Q: What does DFT-r2SCAN give for Cl at the Σ13 (431)[-111] symmetric tilt grain boundary in fcc Cu (most stable site, one solute atom per 0.98 nm²)?
A: The closest Cl-Cu separation at the solute atom is 2.30 Å, the q_Bader of the Cl solute is -0.61 e and the Voronoi volume of the Cl solute is 13.5 Å^3.